[PET-OMat-S (machine-learned potential)] CaY2HfAs4 (space group P2/m, monoclinic), Ta-on-Hf substitution (TaHf), 1 in 4: substitution energy E_sub = 1.9 eV
[MACE-MPA-0 (machine-learned potential)] CoPdNi2 (space group P-6m2, hexagonal), Zn-on-Pd substitution (ZnPd), 1 in 9: substitution energy E_sub = -1.0 eV
[r2SCAN meta-GGA] Ti2Pd3 (space group C2/m, monoclinic), Ag-on-Ti substitution (AgTi), 1 in 12 (remark: doubtful: it includes the strain energy of another functional's geometry): substitution energy E_sub = 1.0 eV
[r²SCAN+rVV10] Ge2SbS3 (space group P-1, triclinic), Te-on-Sb substitution (TeSb), 1 in 6: substitution energy E_sub = 0.6 eV
[r²SCAN+rVV10] PtNiCu2 (space group I4/mmm, tetragonal), Co-on-Ni substitution (CoNi), 1 in 8 (remark: doubtful: the cells may be in different spin or electronic states, so their differences needn't come from the stated change): substitution energy E_sub = 0.1 eV
[DFT (PBEsol)] beta-GaN, Ir-on-Ga substitution (IrGa), 1 in 16: substitution energy E_sub = 5.7 eV
[HSE06 hybrid DFT] wolframite-type ScTaO4, Re-on-Ta substitution (ReTa), 1 in 4 (remark: doubtful): substitution energy E_sub = 5.9 eV
[HSE06 hybrid DFT] InGa2As2Sb (space group I-4m2, tetragonal), Be-on-Ga substitution (BeGa), 1 in 10 (remark: doubtful: it includes the strain energy of another functional's geometry): substitution energy E_sub = 1.0 eV
[DFT-LDA] phi-AgIn2, As-on-In substitution (AsIn), 1 in 16 (remark: doubtful: it includes the strain energy of another functional's geometry): substitution energy E_sub = 0.3 eV
[HSE06 hybrid DFT] RuAl2 (space group I4/mmm), Ti substituting for Al, 1 in 18: substitution energy E_sub = 1.0 eV
[r²SCAN+SOC] Cu3Au-type NbIr3, Zn-on-Ir substitution (ZnIr), 1 in 24 (remark: doubtful: it includes the strain energy of another functional's geometry): substitution energy E_sub = 1.0 eV
[r2SCAN meta-GGA] Sr6TaO8 (space group Fm-3m), Pb substituting for Sr, 1 in 12: substitution energy E_sub = 2.3 eV
[PET-OMAD-S (machine-learned potential)] Mg2AgGeTe4 (space group I-42m, tetragonal), Sb-on-Ge substitution (SbGe), 1 in 5: substitution energy E_sub = 0.3 eV
[TM] Ta6MoC7 (space group C2/m, monoclinic), Sc-on-Ta substitution (ScTa) (site 1 of 3), 1 in 18 (remark: doubtful: it includes the strain energy of another functional's geometry): substitution energy E_sub = -0.8 eV
[SevenNet-l3i5 (machine-learned potential)] Ga2B3P5 (space group Imm2, orthorhombic), Sn-on-P substitution (SnP) (next to 1 B), 1 in 15: substitution energy E_sub = 1.5 eV
[SevenNet-l3i5+D3(BJ) (machine-learned potential)] YSc4GaN6 (space group P2/m, monoclinic), C-on-N substitution (CN) (site 4 of 4), 1 in 12: substitution energy E_sub = 3.5 eV
[PET-OMAD-S (machine-learned potential)] CuAl7 (space group Cm, monoclinic), Ge-on-Al substitution (GeAl) (next to 8 Al and 4 Cu), 1 in 42: substitution energy E_sub = 0.3 eV
[HSE06 hybrid DFT] hexagonal Mn3Sn (space group P6_3/mmc, hexagonal), In-on-Sn substitution (InSn), 1 in 6 (remark: doubtful: it includes the strain energy of another functional's geometry): substitution energy E_sub = 1.7 eV
[HSE06 hybrid DFT] Ta3V2CN4 (space group P-6m2, hexagonal), Zr-on-Ta substitution (Zr_Ta) (site 1 of 2), 1 in 12: substitution energy E_sub = 0.6 eV
[rVV10] Pt2Se3Te (space group C2/m, monoclinic), Cr-on-Pt substitution (CrPt) (next to 5 Se and 1 Te), 1 in 12: substitution energy E_sub = -0.1 eV
[r2SCAN meta-GGA] double perovskite Sr2AlNbO6, Sc-on-Nb substitution (ScNb), 1 in 4: substitution energy E_sub = 3.4 eV
[rVV10] ZrGeSSe3 (space group Cmc21), Y substituting for Zr, 1 in 6: substitution energy E_sub = -0.1 eV
[DFT (PBEsol)] NaLa2RuO6 (space group P2_1/c, monoclinic), Rh-on-Ru substitution (RhRu), 1 in 4 (remark: not the ground state; doubtful): substitution energy E_sub = 1.3 eV
[PET-OMat-S+D3(BJ) (machine-learned potential)] β-NaFeO2-type MgSiN2, Y-on-Mg substitution (YMg), 1 in 8: substitution energy E_sub = 0.1 eV
[vdW-DF2] NbAu2 (space group P6/mmm, hexagonal), Ge-on-Au substitution (GeAu), 1 in 18 (remark: doubtful: it includes the strain energy of another functional's geometry): substitution energy E_sub = 1.0 eV
[AM05] Zn7S4Se3 (space group R3, rhombohedral), As-on-Se substitution (AsSe), 1 in 6 (remark: doubtful: it includes the strain energy of another functional's geometry): substitution energy E_sub = 2.3 eV
[DFT (PBEsol)] Hg5ZnSeTe5 (space group P1, triclinic), Sb-on-Te substitution (SbTe) (site 4 of 5), 1 in 15: substitution energy E_sub = 0.9 eV
[r²SCAN+rVV10] CoNi3GeSi3 (space group R3), Sn substituting for Ge, 1 in 4: substitution energy E_sub = 1.0 eV
[DFT-LDA] In6Se5S (space group P3m1), Zn substituting for In (site 2 of 6), 1 in 18 (remark: doubtful: it includes the strain energy of another functional's geometry): substitution energy E_sub = 0.7 eV
[HSE06 hybrid DFT] Cs2CaCd2O4 (space group C2/m, monoclinic), N-on-O substitution (NO) (6-fold site), 1 in 12 (remark: doubtful: it includes the strain energy of another functional's geometry): substitution energy E_sub = 4.8 eV
[HSE06 hybrid DFT] Nb3CN2 (space group P2_1, monoclinic), H-on-N substitution (HN) (site 1 of 2), 1 in 8: substitution energy E_sub = 2.4 eV
[DFT-LDA] AgCuHgGeTe4 (space group I-4), Sb substituting for Ge, 1 in 4: substitution energy E_sub = 0.6 eV